First-principles data

r2SCAN gives ZrBiSe (space group Immm, No. 71) a calculated E$_{g}$ of 0.0 eV.
r2SCAN gives ZnSiAs$_{2}$ (space group R3m, No. 160) a lowest zone-center optical phonon frequency (negative if imaginary) of 67.31 cm-1.
PBEsol gives Cd$_{2}$Sn$_{2}$SSe$_{3}$ (space group P3m1, No. 156) a mean atomic volume of 30 Å³ per atom.
PBEsol predicts that V2PdAgS4 (space group P-3m1) has a mean atomic volume of 16 Å³ per atom.
r2SCAN predicts that KYSe$_{2}$ (space group P$\bar{3}$m1, No. 164) has a lowest zone-center optical phonon frequency (negative if imaginary) of 83.06 cm-1, a mean high-frequency relative permittivity of 4.864, a directionally averaged long-wavelength refractive index of 2.205 and a n$_{e}$ − n$_{o}$ of -0.279.
rVV10 predicts that CdSn$_{2}$I$_{3}$Br$_{3}$ (space group Cm, No. 8) has a calculated E$_{g}$ of 1.5 eV.
r2SCAN gives Ta$_{2}$TiGeSi$_{5}$ (space group C2, No. 5) a ρ(300 K) of 16 μΩ cm.
SCAN gives NiAlAs (space group F-43m) (on the lattice of NiAlP) a net magnetic moment μ of 0.0 μB per atom.
G0W0+BSE predicts that AgHgBiF$_{6}$ (space group P3, No. 143) has an E$_{b}$^exc of the direct-exciton ground state of 0.991 eV, an energy of the lowest optically active exciton of 4.392 eV and a refractive index n at 589 nm with electron-hole interaction of 1.813.
r2SCAN0 gives CuGa$_{3}$As$_{2}$Se$_{2}$ (space group P$\bar{4}$m2, No. 115) a mean atomic volume of 22 Å³ per atom.
HSE06 predicts that Ir4NiSi2 (space group R-3m) (+4.5% biaxial strain in the (0001) plane) has a calculated E$_{g}$ of 0.0 eV.
optB86b-vdW predicts that Ra$_{3}$Sr$_{3}$S$_{2}$O$_{4}$ (space group P$\bar{1}$, No. 2) (remark: doubtful: it includes the strain energy of another functional's geometry) has a ΔE$_{f}$ of -2.5 eV/atom.
PBEsol predicts that Sn2Si7C (space group R3m) has a Θ$_{D}$ (elastic) of 435.6 K.
mTASK predicts that TiVMoSnS8 (space group P2/m) has a density of states N(E) averaged over approximately E$_{F}$ ± 0.4 eV of 0.307 states/eV per atom, a spin polarisation in the vicinity of the Fermi level of 86.29 % and a highest spin moment of any atom of 1.764 μB.
r2SCAN+SOC predicts that HfPdAuIn (space group Imm2, No. 44) has a mean atomic volume of 18 Å³ per atom.
r2SCAN+rVV10 predicts that WAuNi$_{2}$ (space group I$\bar{4}$m2, No. 119) has a mean atomic volume of 13 Å³ per atom.
PBEsol predicts that Zn$_{5}$NiV$_{4}$O$_{16}$ (space group C2/m, No. 12) has a net magnetic moment μ of 0.1 μB per atom.
r2SCAN predicts that AsNbO4 (space group Cmc21) has a mean atomic volume of 13 Å³ per atom.
PBEsol predicts that CdZn3TeSe3 (space group Pm) has an electron effective mass of 0.08 m_0.
r2SCAN gives MgPd$_{5}$As (space group P4/mmm, No. 123) a lowest zone-center optical phonon frequency (negative if imaginary) of 90.00 cm-1.
PBEsol predicts that Zr2TiSiO8 (space group Imm2) has a mean atomic volume of 11 Å³ per atom.
HSE06 gives Sr$_{2}$PdCuN (space group P4/mmm, No. 123) (remark: doubtful) a calculated smallest direct gap of 0.836 eV.
PBEsol gives In$_{2}$NiCu (space group P4/mmm, No. 123) a ΔE$_{f}$ of 0.0 eV/atom.
r2SCAN+SOC predicts that Mo$_{4}$ZnC$_{2}$P (space group P$\bar{6}$m2, No. 187) has a mean atomic volume of 13 Å³ per atom.